DFT results

At the PW91 level, tetragonal perovskite barium titanate shows a frequency of the lowest Γ-point optical mode (negative values denote imaginary frequencies) of -135.0 1/cm. According to PBEsol, WO2 (P42/mnm) (on the lattice of SnO2) has a mean NN distance of 2.012 angstrom and a mean distance between the tungsten site and the 6 closest atoms of 2.076 angstrom. According to GFN1-xTB (tight binding), karrooite (magnesium dititanate) (Cmcm) (at 3 GPa) has a calculated band-gap energy of 1.80 eV. Experiment gives MgTi2O5 (pseudobrookite, Cmcm) at ambient pressure a band gap of 3.4 eV. According to TPSS, HfPtSi (Pnma) (remark: doubtful: it includes the strain energy of another functional's geometry) has a ΔE_f of -1.13 eV atom⁻¹. According to PBEsol, Pb3Ti2SiO9 (P4/mmm) (at 7.5 GPa) has a volumetric strain of -3.507 %. According to PBE, a sheet of Hf2SSe3 (+6% biaxial strain in its plane) has a mean NN distance of 2.679 angstrom, a thickness d from the bottommost to the topmost atom of 3.052 angstrom, a d_min(S–first shell) of 2.603 angstrom and a distance from S to its farthest first-shell neighbor of 2.606 angstrom. At the Stillinger-Weber (force field) level, ordered Cd0.5Hg0.5S (P3m1) (P3m1 configuration, 50% heteroatomic pairs) shows a configurational energy relative to the ordered P3m1 structure containing 33% unlike pairs of 0.000 meV per atom. At the PBE+U level, Ba4TiMn3O12 (Cmmm) shows a ΔE_f of -2.68 eV atom⁻¹.